Simulation summary

Calculations on AgCuSe (copper silver selenide) (P63/mmc) with DFT-PBEsol yield a ΔEf of 0.02 eV atom⁻¹.
Calculations on AgZn5 (P4/mmm) with PET-OMAD-S (machine-learned potential) yield a stiffness matrix element C44 of 13.95 GPa, a Poisson's ratio (Hill) of 0.421, a vL (polycrystal) of 3.845 km s⁻¹, an aggregate shear-wave velocity VS of 1.422 km s⁻¹ and a Debye temperature from elastic constants of 197.4 K.
Calculations on YAlGeO5 (Pbam) (under +2.25% shear between [100] and [001]) with MACE-MPA-0 (machine-learned potential) yield an elastic strain energy of 1.758 meV atom⁻¹ and a shear stress component of 2.273 GPa.
Calculations on WCoNi6 (P4/mmm) with r2SCAN-L yield a theoretical bandgap energy of 0.00 eV.